[r²SCAN+rVV10 on rescaled rev-vdW-DF2 geometries] Ir at one Si site 0.6 Å deep in the Si-terminated hexagonal MoSi2(10-11) slab (remark: the same calculation in rev-vdW-DF2 missed its lab check on pure metals): ΔE_sub (Ir from Ir(s), Si to Si(s)) = 1.09 eV, energy of segregation from the corresponding site 4.5 Å deep to this site (negative if favorable) = -0.84 eV
[RPBE ΔSCF on r²SCAN+rVV10 geometries] bare Co(0001) surface, C atom (bonded to H, 2 C and Ru; one of 4 alike) of intact adsorbed tricarbonyl(1,3-cyclohexadiene)ruthenium, 1.19 nm⁻² coverage (remark: not checked against measurements): core-level C 1s binding-energy shift (relative to C bonded to H, 2 C and Ru in gaseous Ru(chd)(CO)3, a mean over 4 such atoms, after adding the adsorbate-free surface's work function) = -1.61 eV
[HSE06] cubic Al3InAs4 (P-43m), substitutional potassium on the aluminum site (K_Al), alloy with an ordered atomic arrangement: PL band width W(300 K) for electron capture by the -1 state = 0.26 eV
[HSE06 ΔSCF] SiO2 on Si0.5Ge0.5(001) strained to Si, Si atom (bonded to 3 O at 1.63 to 1.66 Å and 1 Si at 2.56 Å; 1.4 Å from the defect's centre; 3.2 Å into the amorphous SiO2 from the interface) at an O vacancy (charge 0; 2.2 Å into the amorphous SiO2 from the interface) in a stack (remark: atoms' shifts narrowly missed their lab check; one small model of the interface; the alloy is an ordered stand-in; the frozen core made Si's shifts 12% too large in test molecules; includes this model's interface dipole): Si 2p core-level shift (CLS) from the mean binding energy inside the Si0.5Ge0.5 in the absence of the defect = 3.73 eV
[rev-vdW-DF2//r²SCAN+rVV10] defective α-AlF3(01-12) surface with one AlF3 added as an ad-unit, ligand transfer F* + SiI(CH3)3 → I* + SiF(CH3)3, which hands I to the added Al atom (originally bonded to 5 F), 1.92 nm² surface cell (remark: r2SCAN+rVV10 missed its lab check on barriers; a higher saddle may lie on the way; a lower path may exist; the barrier may be largely the molecule's release from another site): energy barrier from the adsorbed state = 1.69 eV, transition state energy with respect to the separated reactants = 0.82 eV, reverse activation energy from the adsorbed products = 1.39 eV
[r2SCAN] Ga-Zn-O in the amorphous phase (Ga:Zn at. ratio 2:1), Ga atom (bonded to 4 O; 3.39 Å from the defect) at an O vacancy (charge +2; the missing O was bonded to 2 Ga and 1 Zn; nearest metals Ga at 2.0 Å, Ga at 2.3 Å, Zn at 2.5 Å, Ga at 3.1 Å and Ga at 3.4 Å) (remark: not checked against measurements; a learned potential made the glass; includes a lasting rearrangement of the glass; without the cell's charged background, about 0.2 eV higher per unit of positive charge; with the core hole its sign may differ): initial-state contribution to the Ga 1s binding energy shift from the average over Ga atoms in the defect-free film = 0.37 eV, change in the atom's initial-state Ga 1s binding energy on introducing the defect = -0.20 eV
[LAK on r²SCAN geometries] amorphous Ga2O3, O atom (bonded to 3 Ga; 2.56 Å from the defect) at an O vacancy (charge 0; the missing O was bonded to 4 Ga; nearest metals Ga at 2.0 Å, Ga at 2.1 Å, Ga at 2.3 Å, Ga at 2.3 Å and Ga at 3.1 Å) (remark: such values missed their lab check; a learned potential made the glass): ¹⁷O quadrupole coupling constant (C_Q) = 5.18 MHz
[r²SCAN+rVV10] ZnF2(110) surface, ligand transfer F* + GeCl4 → Cl* + GeFCl3, which hands Cl to a top Zn atom (originally bonded to 5 F), 1.65 nm² surface cell: ZPE correction to the activation energy from the adsorbed state = -0.01 eV, ZPE(TS) − ZPE(separated reactants) = 0.01 eV, zero-point correction to the adsorption energy before reaction = 0.02 eV, ZPVE correction to ΔE_rxn (separated products relative to separated reactants) = 0.00 eV
[HISS] N dangling bond backed by two Ga and one Al, with the N replaced by O, near the Si3N4/polar Al0.25Ga0.75N interfaces, 1.1 Å from the Si3N4/N-face Al0.25Ga0.75N(000-1) interface (interface 2), on the Al0.25Ga0.75N side (remark: one site in one model; not checked against measurements): E_pass with O2 and N2 molecules, EF at midgap of Al0.25Ga0.75N, negative means exothermic = -4.29 eV
[r2SCAN] amorphous In-Ga-Zn oxide (In:Ga:Zn = 2:3:1), In atom (bonded to 5 O; to 6 O without the defect; 2.46 Å from the defect) at interstitial H (charge -1; as H on metal; nearest metals In at 1.8 Å, Ga at 1.9 Å, In at 2.5 Å, Zn at 2.6 Å and In at 3.2 Å) (remark: not checked against measurements; a learned potential made the glass; usually not the lowest form at this charge; without the cell's charged background, about 0.2 eV higher per unit of positive charge; with the core hole its sign may differ): initial-state contribution to the In 1s binding energy shift from the average over In atoms in the defect-free film = -0.02 eV, change in the atom's initial-state In 1s binding energy on introducing the defect = 0.12 eV
[r²SCAN+rVV10//rev-vdW-DF2] CH adsorbed on Al-terminated Al3Ti(110) precovered with 10.7 N per nm², 1.4 nm² cell (remark: the same calculation in rev-vdW-DF2 missed its lab check on clean surfaces; the surface itself rearranges; the layer rearranges into a higher form than its reference, and a lower one may exist): formation energy w.r.t. CH4(g) + H2(g) = 0.93 eV, coverage-induced change in adsorption energy from the clean surface (positive if weaker) = -0.38 eV
[r²SCAN+rVV10 with HSE06 band edges] stibnite Sb2S3 (Pnma), cobalt interstitial (Co_i), chemical potentials referenced to the elemental phases (remark: a lower state may be missing; not checked against measurements): E_form (EF at midgap) = 0.35 eV, q minimizing the formation energy E_f(q) at EF = Eg/2 above the VBM = 1 e